Computed values

## Nb2O5 (amorphous), one Kr atom, diffusion bottleneck in a single cell, its center 1.54 Å from the closest atom of the guest-free glass, closest contact d(Kr–O) = 2.62 Å
r2SCAN on r2SCAN+rVV10 geometries results
remark: not checked against measurements; a learned potential made the glass; bonds of the glass change; the gas only turns or shifts at the saddle
activation energy of permeability (peak of the lowest-barrier path across the glass, gas-phase reference): 3.14 eV
diffusion activation energy E_D (maximum along the most favourable pathway through the glass, measured from the most stable site): 2.92 eV

## pristine rhodium (111) substrate, surface Rh atom (bonded to 9 Rh, and to Cl and W of the adsorbate; 0.2 Å above the adsorbate-free surface's top heavy atom) beside intact adsorbed WOCl4, coverage 1.01 × 10¹⁴ cm⁻²
r2SCAN ΔSCF on r2SCAN+rVV10 geometries results
remark: its lab check passed, but had no case like this; partly dissociated, with a bond stretched by over 18%; at best metastable, as a reacted form is lower
BE(Rh 3d5/2) relative to the Fermi edge with single-line experimental calibration: 307.06 eV
Rh 3d5/2 chemical shift referenced to the substrate's own Rh 3d5/2 line: -0.16 eV
initial-state part of BE(Rh 3d5/2) − BE(substrate Rh 3d5/2): -0.28 eV
relaxation contribution to the Rh 3d5/2 chemical shift with respect to the substrate peak: 0.12 eV

## diffusion of the N self-interstitial along the Σ17 (410)[001] symmetric tilt grain boundary in rock-salt TiN
RPBE results
remark: not checked against measurements; may depend on the cell's width
activation energy for migration along [1-40]: 3.48 eV
lowest-direction migration energy relative to bulk: 0.33 eV
migration barrier in the easiest direction minus the bulk's, plus the segregation energy: -3.87 eV

## reaction Al(CH3CH(CH2)CH3)(dmap)* → Al(dmap)* + CH3CH(CH2)CH3* on Al/Cu-terminated θ-CuAl2(101), dmap: 1-dimethylamino-2-propoxide
harmonic transition-state theory on r2SCAN+rVV10//rev-vdW-DF2 results
remark: the same calculation in rev-vdW-DF2 missed its lab check on barriers
log10(k_1/s⁻¹), forward step, T = 200 °C: 2.1
log10(k_1/s⁻¹), forward step, T = 300 °C: 4.0
log10(k_1/s⁻¹), forward step, T = 400 °C: 5.3
log10(k_rev/s⁻¹) at 300 °C, per site at unit coverages: 4.0

## inward diffusion of H at the Mo/Si-terminated tetragonal MoSi2(110) surface, H overlayer of areal density 9.3 nm⁻² (5 atoms per cell), most weakly held atom penetrating from its optimal site no more than 2.15 Å beneath the surface to its optimal site 2.15 to 4.3 Å beneath it, remainder left adsorbed
BEEF-vdW on rescaled rev-vdW-DF2 geometries results
remark: not checked against measurements
ZPE-uncorrected overall barrier: 0.60 eV

## α-cristobalite SiO2(101) with 4.9 single silanols per nm², reaction O-Hf(NEtMe)3* + iPrOH → O-Hf(NEtMe)2(OiPr)* + HNEtMe (co-reactant's ligand exchange; following O-H* + Hf(NEtMe)4 → O-Hf(NEtMe)3* + HNEtMe; the grafted Hf is bonded to one O and one OH of the surface), 1.63 nm² cell
transition-state theory on rev-vdW-DF2//r2SCAN+rVV10 results
remark: r2SCAN+rVV10 missed its lab check on barriers; the products lie above the transition state
log₁₀ of the first-order rate constant for reaction from the adsorbed state, in s⁻¹, at 100 °C: 9.6
log₁₀ of the first-order rate constant for reaction from the adsorbed state, in s⁻¹, at 200 °C: 10.2
log₁₀ of the first-order rate constant for reaction from the adsorbed state, in s⁻¹, at 300 °C: 10.7
log₁₀ of the first-order rate constant for reaction from the adsorbed state, in s⁻¹, at 400 °C: 11.0

## a single In adatom at a B step (with a triangular microfacet) of Hf(0001)
transition-state theory on RPBE with PBEsol's prefactor results
remark: the same calculation in r2SCAN+rVV10 missed its lab check on barriers; the prefactor is assumed, and may be tenfold off
k_ex,down per path (T = 25 °C): 35000 s⁻¹
k_ex,down per path (T = 100 °C): 1.3e+06 s⁻¹
k_ex,down per path (T = 250 °C): 8.3e+07 s⁻¹
k_ex,down per path (T = 400 °C): 8.2e+08 s⁻¹

## Os (space group P63/mmc), chromium diffusion via vacancies, substitutional on the Os site, paired with V_Os
optB86b-vdW on r2SCAN geometries results
remark: not checked against measurements
in-plane migration barrier, (001) plane: 2.90 eV
upper limit on the migration energy for diffusion in all three dimensions: 2.90 eV
highest saddle-point energy for solute jumps, relative to the most stable solute–vacancy pair: 2.05 eV
E_b(solute–vacancy), with E_b > 0 for attraction: -0.05 eV